PBEsol predicts that Zr₃Zn (Pmmm, #47) (remark: doubtful) has a mean Fermi speed of 2.823 10⁵ m/s. r2SCAN gives TaMoPt₂Al₄ (Pmmm, #47) a theoretical density of 10.57 g cm⁻³, an average nearest-neighbour interatomic distance of 2.676 Å, a unit-cell parameter a of 3.622 Å, a b-axis length of 3.930 Å, a c of 8.557 Å and a mean bond length between the Ta site and its 12 nearest neighbours of 2.794 Å. PBEsol gives Sr₂Mg₂Zn₂Si₃Ge (C2, #5) a mean density of states in a window of roughly ±0.2 eV centred on EF of 0.273 states/eV per atom, a Hill-averaged shear modulus GH of 38.37 GPa, an E_VRH of 94.94 GPa, an isotropic Poisson ratio (VRH) of 0.237, a longitudinal acoustic velocity (polycrystalline average) of 5.175 km s⁻¹ and an aggregate shear-wave velocity VS of 3.038 km s⁻¹. PET-OMAD-S (machine-learned potential) predicts that Mo2RhAl (P4/mmm) has a ΔHf of -0.22 eV/atom. PBEsol predicts that Li₂MgCdSb₂ (P4̄m2, #115) has a Debye temperature ΘD from the average sound velocity of 270.1 K. PET-OMat-S (machine-learned potential) predicts that CuIn4AlTe8 (P-42m) has a minimum optical phonon frequency ω_min at the Γ point (imaginary modes negative) of 35.49 cm-1. r2SCAN+SOC predicts that MoPdGa (P-6m2) has a cell volume per atom of 14.9 Å^3/atom. TPSSh predicts that BeCdSi₂As₄ (I4̄, #82) (ε = -2.25% along [001], all other strain components zero) has a calculated min. direct gap of 1.755 eV, a strain-induced change in total energy of 4.047 meV/atom and a stress along the uniaxial loading direction (positive for tension) of -2.615 GPa. TASK predicts that zirconium ditelluride (ZrTe₂) (R3̄m, #166) has a calculated band gap Eg of 0.00 eV. PBEsol predicts that AcCuOTe (P4/nmm, #129) (biaxial ε∥ = -1%, (001) plane) (remark: doubtful) has a mean high-frequency relative permittivity of 8.661 and a directionally averaged long-wavelength refractive index of 2.943. PBEsol predicts that AlGa4P4Sb (R3m) has a minimum optical phonon frequency ω_min at the Γ point (imaginary modes negative) of 41.09 cm-1, a lattice thermal conductivity at 300 K, averaged over x, y and z of 23.64 W/m-K, a κph(300 K) perpendicular to the c axis of 30.21 W/m-K and a mean κ_lat of the monoisotopic crystal at T = 300 K of 24.48 W/m-K. r2SCAN+SOC predicts that MgZn₂CdTe₄ (Pm, #6) has a harmonic average of the effective mass of holes over crystal directions of 0.242 m0 and an enthalpy of mixing ΔH_mix from the Amm2 end members MgZn₃Te₄ and MgCd₃Te₄ of 10.14 meV/atom. LDA predicts that In₂AlGaPAs₃ (Cm, #8) has a ΔHf of -0.30 eV/atom. PET-OMat-S (machine-learned potential) predicts that Au4AgIn (C2/m) has a cell volume per atom of 18.6 Å^3/atom. HSE06 predicts that HgZn5S3Se3 (P3m1) has a calculated band gap Eg of 1.85 eV. PBEsol gives InAl₂P₃ (I4̄m2, #119) (at 6 GPa) a cell volume per atom of 20.6 Å^3/atom. MACE-MPA-0 (machine-learned potential) predicts that HfTaNbC2 (Imm2) (+2% biaxial strain in the (001) plane, other dimensions held) has a minimum optical phonon frequency ω_min at the Γ point (imaginary modes negative) of 99.59 cm-1. HSE06 predicts that Ga₂Sc₂AlN₅ (R3m, #160) (at 3 GPa) has a calculated min. direct gap of 2.554 eV. r2SCAN gives Ga₂Al₂N₃As (P3m1, #156) (+3% biaxial strain in (0001), no Poisson relaxation) a minimum optical phonon frequency ω_min at the Γ point (imaginary modes negative) of 72.16 cm-1. r2SCAN+SOC gives PtCu₂Al₄ (Cmmm, #65) a cell volume per atom of 14.5 Å^3/atom. HSE06 gives D022 TaPt₃ an elastic stiffness coefficient c13 of 231.2 GPa, an elastic stiffness coefficient c33 of 421.3 GPa, an elastic stiffness coefficient c44 of 156.5 GPa, an isotropic Poisson ratio (VRH) of 0.313, a longitudinal acoustic velocity (polycrystalline average) of 4.730 km s⁻¹ and an aggregate shear-wave velocity VS of 2.467 km s⁻¹. PET-OMat-S (machine-learned potential) gives ordered In₀.₅Ga₀.₅P (Cmmm, #65) (at 3 GPa) a cell volume per atom of 23.8 Å^3/atom. vdW-DF3-opt1 predicts that SrPdIn (P6̄m2, #187) has a mean density of states in a window of roughly ±0.2 eV centred on EF of 0.663 states/eV per atom and a mean Fermi speed of 5.574 10⁵ m/s. MACE-MPA-0+D3(BJ) (machine-learned potential) gives LiCu₃O₂ (P2, #3) (remark: without LO-TO splitting) a highest Γ-point phonon frequency of 800 cm-1. PBEsol predicts that HgPb₃S₃Se (Pmmm, #47) has a Debye temperature ΘD from the average sound velocity of 187.5 K. vdW-DF-cx predicts that ordered Hf₀.₅Zr₁.₅Ag (P4mm, #99) has a calculated band gap Eg of 0.00 eV. EAM (force field) predicts that ZrFe₄Pd (F4̄3m, #216) has a cell volume per atom of 13.2 Å^3/atom. PBEsol gives B₃As₂Sb (I4̄m2, #119) (at 10 GPa) (remark: without LO-TO splitting) a highest Γ-point phonon frequency of 740 cm-1. HSE06 predicts that AgCuF₆ (R3̄, #148) (biaxial ε∥ = -1.2%, (112̄0) plane) has a c of 13.40 Å, a theoretical density of 4.685 g cm⁻³, an average nearest-neighbour interatomic distance of 1.894 Å, a min. F–1NN distance of 1.869 Å, a d_max from F to its first coordination shell of 2.049 Å and a strain along the (112̄0) plane normal of 0.447 %. PBEsol predicts that Na2Ca2AsP (P-4m2) has a bulk modulus of 37 GPa. r2SCAN+rVV10 predicts that LaRhAsO (P4/nmm, #129) has a calculated band gap Eg of 0.00 eV. PBEsol gives LaYTl2Te2S2 (P2/m) an aggregate shear-wave velocity VS of 1.829 km s⁻¹ and a Debye temperature ΘD from the average sound velocity of 191.9 K.